DFT results

At the TASK level, In2GaAs3 (space group C2/m) (ε_biax = +2% in the (001) plane) shows a density of states within about 0.4 eV of the Fermi energy of 0.273 states/eV per atom.
According to PBEsol, UCo3 (space group R-3m) (+1.5% biaxial strain in the (0001) plane) has a density of states within about 0.4 eV of the Fermi energy of 1.663 states/eV per atom, a strain energy per atom of 7.634 meV per atom and an average in-plane stress (tensile positive) of 6.312 GPa.
At the r2SCAN level, MoSi3C4 (space group Fmm2) (chemically ordered, Aem2) shows a density of states within about 0.4 eV of the Fermi energy of 0.133 states/eV per atom, a degree of spin polarisation around EF of 84.68 % and a largest local spin magnetic moment μ_spin of 1.561 μB.
At the rVV10 level, NbMo3SSe7 (space group P3m1) (ε_biax = -0.8% in the (0001) plane) shows a density of states within about 0.4 eV of the Fermi energy of 0.261 states/eV per atom, a strain energy per atom of 1.664 meV per atom and an average in-plane stress (tensile positive) of -1.597 GPa.
According to HSEsol, Mn6Fe3Co2Ni (space group Cm) has a density of states within about 0.4 eV of the Fermi energy of 0.824 states/eV per atom.
At the r2SCAN level, Sr2YO3 (space group P-3m1) (P-3m1 atomic arrangement with 33% mixed pairs) shows a density of states within about 0.4 eV of the Fermi energy of 0.226 states/eV per atom.
At the MS-B86bl level, VSeS (space group R-3m) shows a density of states within about 0.4 eV of the Fermi energy of 0.520 states/eV per atom, a degree of spin polarisation around EF of 37.67 % and a largest local spin magnetic moment μ_spin of 1.065 μB.
At the PBEsol level, VWO4 (space group Pmc21) shows a density of states within about 0.4 eV of the Fermi energy of 0.468 states/eV per atom, a degree of spin polarisation around EF of 47.07 % and a largest local spin magnetic moment μ_spin of 1.281 μB.
At the HSE12s level, YAgAl (space group Pnma) shows a density of states within about 0.4 eV of the Fermi energy of 0.483 states/eV per atom and a ΔE relative to Imm2 of 25.87 meV per atom.
At the LDA level, Ni2Cu7Sn3 (space group P3m1) shows a density of states within about 0.4 eV of the Fermi energy of 0.317 states/eV per atom.
According to PBEsol, Sc3In3SnSe8 (space group R-3m) has a density of states within about 0.4 eV of the Fermi energy of 0.215 states/eV per atom.
At the rVV10 level, TaVSn2Se8 (space group P-1) shows a density of states within about 0.4 eV of the Fermi energy of 0.517 states/eV per atom, a degree of spin polarisation around EF of 28.85 % and a largest local spin magnetic moment μ_spin of 1.260 μB.